rhombohedral WBO₃ (R3̄c) (temperature: 300, grain: 20) was studied in Boltzmann equation in r²SCAN+U, where its mean fractional linewidth ⟨Γ/ω⟩ at T = 300 K from the r2SCAN+U phonon Boltzmann equation equals 0.61 % and its proportion of κ_lat due to intermode phonon tunnelling at 300 K (Boltzmann transport, r²SCAN+U) equals 0.88 %. Experimentally, SiC (β, cubic, F-43m) has a formation enthalpy of -65.3 kJ/mol (298 K). Within HSE06 hybrid DFT, trigonal SiC (P3̄m1) is found to have a ΔEf of -0.18 eV atom⁻¹. the (101̄1) trigonal Sc₂TiC₃ surface (P3̄m1) was studied in r2SCAN meta-GGA, where its surface energy per unit area equals 0.62 J/m². Within r2SCAN meta-GGA, Li2Ni19Si6O32 (C2/m) is found to have a net magnetization of 0.03 Bohr magnetons per atom. Within HSE06 hybrid DFT, monoclinic Al₂Si₂O₇ (C2/m) is found to have a calculated band-gap energy of 7.30 eV. Within r²SCAN+U, MgMo2O4 (Fd-3m) is found to have a ΔEf of -2.25 eV atom⁻¹. Within r2SCAN meta-GGA, orthorhombic Na₃Au₅S₄ (Ccc2) is found to have a bulk modulus K of 35 GPa. Within r²SCAN+rVV10, tetragonal PbSn₂Po₂Te (I4/mmm) (remark: without spin-orbit coupling) is found to have a calculated band-gap energy of 0.00 eV. Experimentally, AgCl (Fm-3m) has a shear modulus of 8.1 GPa (rock salt, 300 K, Hill average of single-crystal constants, ultrasonic pulse) and a Young's modulus of 19.99 GPa (single crystal). rock-salt AgCl was studied in r²SCAN+rVV10, where its G equals 8 GPa and its E-modulus equals 24 GPa. Sc2MgB4N (R-3m) was studied in r2SCAN meta-GGA, where its mass density equals 3.48 g/cm3, its energy above the convex hull of competing phases equals 67 meV per atom, its cohesive energy per atom equals 5.82 eV atom⁻¹ and its DOS at EF equals 0.16 per eV per atom. orthorhombic Cs₃AlCH₂Te₂ (Pbca) was studied in r2SCAN meta-GGA, where its ΔEf equals -0.77 eV atom⁻¹. ZnGa2HfN4 (Pmn21) was studied in r2SCAN meta-GGA, where its ΔEf equals -0.85 eV atom⁻¹.